DFT results

When atomic sulfur occupying a subsurface interstice of silicon/titanium-terminated TiSi(210) (axes b < c < a, 1.0 S atoms/nm², most stable site up to 2.15 Å deep) is calculated with rev-vdW-DF2 (remark: this method missed its lab check on pure metals; metastable, as a structure with a displaced host atom lies over 1 eV lower), the absorption energy (S taken from gaseous H2S minus H2, negative if exothermic) is 1.52 eV and the energy relative to S on the surface is 3.58 eV.